DFT results

- tetragonal Sc4Hf2AlInC2 (No. 139): rSCAN (remark: doubtful: it includes the strain energy of another functional's geometry) energy of mixing from Sc2HfInC and Sc2HfAlC in the P4/mmm structure 1.037 meV/atom